{"formula": "tetragonal YRhSi3", "sg": "I4mm", "xc": "anisotropic Eliashberg theory in r2SCAN", "anisotropic Eliashberg Tc (r2SCAN) [K]": 1.6}
{"formula": "rhombohedral Pb4AsSe3", "sg": "R-3m", "xc": "anisotropic Eliashberg theory in r2SCAN", "anisotropic Eliashberg Tc (r2SCAN) [K]": 5.2}
{"formula": "rhombohedral Ti2InN", "sg": "R-3m", "experiment": "Ti2InN (Cr2AlC type, P63/mmc): superconducting temperature 7.3 K (polycrystal, resistivity)", "xc": "anisotropic Eliashberg theory in r2SCAN", "anisotropic Eliashberg Tc (r2SCAN) [K]": 6.9}
{"formula": "tetragonal La2Pd2Pb", "sg": "P4/mbm", "xc": "anisotropic Eliashberg theory in r2SCAN", "anisotropic Eliashberg Tc (r2SCAN) [K]": 0.4}
{"formula": "cubic Sr2RhH6", "sg": "Fm-3m", "xc": "anisotropic Eliashberg theory in r2SCAN", "anisotropic Eliashberg Tc (r2SCAN) [K]": 0.0}
{"formula": "cubic Li2RhIn", "sg": "F-43m", "xc": "anisotropic Eliashberg theory in r2SCAN", "anisotropic Eliashberg Tc (r2SCAN) [K]": 0.0}
{"formula": "rhombohedral Sr2Rh3Pd", "sg": "R-3m", "xc": "anisotropic Eliashberg theory in r2SCAN", "anisotropic Eliashberg Tc (r2SCAN) [K]": 3.1}
{"formula": "orthorhombic LiNb2Se4", "sg": "Pnnm", "xc": "anisotropic Eliashberg theory in r2SCAN", "anisotropic Eliashberg Tc (r2SCAN) [K]": 10.1}
{"formula": "trigonal Li2MgPb3", "sg": "P-3m1", "xc": "anisotropic Eliashberg theory in r2SCAN", "anisotropic Eliashberg Tc (r2SCAN) [K]": 3.1}
{"formula": "tetragonal Li6TlGe", "sg": "P4/mmm", "xc": "anisotropic Eliashberg theory in r2SCAN", "anisotropic Eliashberg Tc (r2SCAN) [K]": 2.6}
{"formula": "tetragonal Ti2TcIn", "sg": "P4/mmm", "xc": "anisotropic Eliashberg theory in r2SCAN", "anisotropic Eliashberg Tc (r2SCAN) [K]": 0.0}
{"formula": "rhombohedral Mo2CuBe3", "sg": "R-3m", "xc": "anisotropic Eliashberg theory in r2SCAN", "anisotropic Eliashberg Tc (r2SCAN) [K]": 0.7}